Simulation summary

[r²SCAN ΔSCF] amorphous-phase InGaZnO4, O atom (neighbours Ga at 1.86 Å (which has 5 O), Ga at 1.88 Å (4 O), In at 2.31 Å (4 O), In at 2.42 Å (6 O); 3.77 Å from the defect) at an O vacancy (charge 0; the missing O was bonded to 3 In and 1 Zn; nearest metals In at 1.7 Å, Zn at 1.7 Å, In at 2.3 Å, In at 2.6 Å and Ga at 3.6 Å) (remark: not checked against measurements; a learned potential made the glass): core-level O 1s binding-energy shift (relative to its element's mean in the defect-free film) = 0.27 eV
[r²SCAN ΔSCF] α-quartz SiO2, Au at the Si position, charge -3, atom: O with 1 Si at 1.54 Å, 2.6 Å from the defect (remark: such values missed their lab check): core-level O 1s binding-energy shift (relative to the perfect crystal) = -6.36 eV, initial-state part of the O 1s shift (relative to the perfect crystal) = -5.64 eV, final-state (screening) part of the O 1s shift (relative to the perfect crystal) = -0.72 eV